First-principles data

## Si6Ge5Sn (space group Pm), neutral Ge vacancy (V(Ge)) (site 2 of 5), 24-atom cell, from the pure elements
PET-OMat-S (machine-learned potential) results
ΔE_f: 1.76 eV

## FePd3Au (space group C2/c), neutral Fe vacancy (V(Fe)), 30-atom cell, from the pure elements
DFT (r2SCAN) results
ΔE_f: 1.42 eV

## Sc5TiAs6 (space group C2/m), neutral As self-interstitial (As(i)), 36-atom cell, from the pure elements
DFT-PBEsol results
remark: doubtful: the cell isn't fully relaxed
ΔE_f: 3.98 eV

## CaCuW2O8 (space group P-1), neutral Cu-on-W antisite, 36-atom cell, from the pure elements
hybrid DFT (HSE06) results
remark: doubtful: it includes the strain energy of another functional's geometry
ΔE_f: 12.41 eV

## Si2Se, neutral Si vacancy (V(Si)) (next to 4 Si) in a sheet, 24-atom cell, Se-rich
BLYP results
remark: doubtful: it includes the strain energy of another functional's geometry
ΔE_f: 1.51 eV

## Cd7Se6Te (space group R3m), neutral Se vacancy (V(Se)) (site 1 of 6), 42-atom cell, from the pure elements
r2SCAN+SOC results
remark: doubtful: it includes the strain energy of another functional's geometry
ΔE_f: 2.98 eV

## Ge6C (space group R3m), neutral C self-interstitial (C(i)), 42-atom cell, C-rich
optB88-vdW results
remark: doubtful: it includes the strain energy of another functional's geometry
ΔE_f: 1.29 eV

## TiPtAl (space group P63/mmc), neutral Ti vacancy (V(Ti)), 36-atom cell, from the pure elements
OFR2 results
remark: doubtful: it includes the strain energy of another functional's geometry
ΔE_f: 1.89 eV